[r²SCAN+rVV10] GaSiSe (R-3m): compression modulus = 41 GPa
[r²SCAN] Ba2Si3Te2O12 (Fdd2), (011) slab (remark: perhaps lowered by a distortion): surface energy σ = 0.82 J/m^2
[r²SCAN] RhPd2Sn4 intermetallic (R-3m): E_form = -0.40 eV per atom
[r²SCAN] manganese monotelluride (Pm-3m): largest site-resolved magnetic moment = 4.40 μB, magnetization = 0.00 T, unsigned degree of spin polarisation at E_F = 0.00 %, FM stabilisation energy against the most favourable competing order = -141 meV per magnetic atom [experiment: MnTe (NiAs type, P63/mmc): ordered moment 5 μB (for Mn)]